compound  symmetry  theory  result
CsAuO2  #63  HSE06 hybrid DFT  calculated minimum direct energy gap 3.66 eV
CsCdH3  #221  r2SCAN meta-GGA  calculated energy band gap 0.0 eV
K2NaAlP2  Ibam  derived from HSE06 under pressure (with r²SCAN+rVV10's cells and pressures)  magnitude of the HSE06 bandgap deformation potential aV 6.02 eV
Tl2AgTaS4  #15  r²SCAN+rVV10  K0 22 GPa